Calculated properties

## monoclinic AlAu (P2₁/m)
DFT-PBEsol results
formation enthalpy: -0.43 eV/atom
observed: AlAu (β): formation enthalpy -0.401 eV/atom

## cubic InPd₃ (Pm3̄m)
PBEsol+DMFT results
max. long-lived d moment (PM state): 0.030 Bohr magnetons
largest instantaneous d-shell magnetic moment: 0.672 Bohr magnetons
quasi-particle mass in units of the bare band mass: 1.055